MS0 run on YGa3Al2 (10-10) (space group P-3m1, No. 164), 11.7 Å film finished: work function Φ = 4.21 eV
PBEsol run on YZrN2 (11-20) (space group R-3m, No. 166), 13.2 Å film finished: work function Φ = 2.30 eV
HSE06 run on MgZr4Rh5 (110) (space group P4/mmm, No. 123), 9.2 Å film finished: work function Φ = 4.02 eV
HSE06 run on V5Cr4Ni (110) (space group P4/mmm, No. 123), 6.1 Å film finished: work function Φ = 4.90 eV
r2SCAN+SOC run on Sn5Se5S (100) (space group C2/m, No. 12), 6.1 Å film finished: work function Φ = 4.81 eV
r2SCAN run on IrIn2O6 (001) (space group P4_2/mnm, No. 136), 14.7 Å film finished: work function Φ = 4.74 eV
r2SCAN+SOC run on Heusler MnRh2Al (110), 4.2 Å film finished: work function Φ = 4.67 eV
PBEsol run on Cu3Zn (space group Pm-3m), (111) surface, 8.4 Å film finished: work function Φ = 4.87 eV
r2SCAN+D3(BJ)-ATM run on Pt4S3Se5, N substituting for Se (site 4 of 5) in a sheet, 10% N (remark: doubtful) finished: work function Φ = 5.33 eV
LDA run on YRhPO (100) (space group P4/nmm, No. 129), 3.9 Å film finished: work function Φ = 4.70 eV
r2SCAN+SOC run on V2WMo2 (0001) (space group R-3m, No. 166), 13.3 Å film finished: work function Φ = 3.90 eV
LDA run on Nb3Ru (001) (space group Cmcm, No. 63), 9.0 Å film finished: work function Φ = 4.21 eV
LDA run on SrCo2Ga2 (100) (space group I4/mmm, No. 139), 6.2 Å film finished: work function Φ = 3.79 eV
PBEsol run on Ti2W3, (0001) slab, about 9 Å thick ({111} on the underlying cubic axes) finished: work function Φ = 3.55 eV
PBEsol run on Ta2S3, (110) slab, about 11 Å thick finished: work function Φ = 3.50 eV
r2SCAN run on Zr5Rh4Cu (110) (space group P4/mmm, No. 123), 7.0 Å film finished: work function Φ = 3.86 eV
MS-B86bl run on MnNi5, (10-10) slab, about 7 Å thick ({11-20} on the underlying hexagonal axes), with Pt for the outermost Ni finished: work function Φ = 5.06 eV
LDA run on Ti3GaC (110) (space group C2/m, No. 12), 11.8 Å film finished: work function Φ = 2.91 eV
HSE06 run on Ta3WMo (100) (space group C2/m, No. 12), 13.1 Å film finished: work function Φ = 3.87 eV
PBEsol run on Hf2BN (001) (space group Cmcm, No. 63), 9.5 Å film finished: work function Φ = 3.62 eV
r2SCAN run on YNiGe2 (001) (space group Cmcm, No. 63), 4.1 Å film finished: work function Φ = 4.35 eV
HSE12+SOC run on AuAg4, (001) slab, about 10 Å thick ({100} on the underlying cubic axes), with Pd for the outermost Ag finished: work function Φ = 5.04 eV
AM05 run on Ba3Ag5, (110) slab, about 9 Å thick, with Ca for the outermost Ba finished: work function Φ = 2.20 eV
HSE03 run on Ti2Au (001) (space group I4/mmm, No. 139), 5.6 Å film finished: work function Φ = 3.98 eV
HSE06 run on Ti3SiC (001) (space group Pnma, No. 62), 17.6 Å film finished: work function Φ = 4.08 eV
HSE06 run on BaGaAl (11-20) (space group P-6m2, No. 187), 4.4 Å film finished: work function Φ = 2.86 eV
PBEsol run on HfPt2, (101) slab, about 13 Å thick ({301} on the underlying tetragonal axes), with Pd for the outermost Pt finished: work function Φ = 4.54 eV
r2SCAN run on MgHf4N5, (001) slab, about 9 Å thick ({100} on the underlying cubic axes), with Cd for the outermost Mg finished: work function Φ = 3.78 eV
r2SCAN+SOC run on PuCoC2 (010) (space group Amm2, No. 38), 4.5 Å film (remark: doubtful) finished: work function Φ = 3.69 eV
HSE06 run on HfVS2Se2, Bi substituting for V in a sheet, 1 in 6 finished: work function Φ = 6.31 eV
r2SCAN run on Ti2RuB2 (100) (space group P4/mbm, No. 127), 8.7 Å film finished: work function Φ = 3.84 eV
GAM run on Pt4Cu5 (001) (space group I4/mmm, No. 139), 5.7 Å film finished: work function Φ = 4.99 eV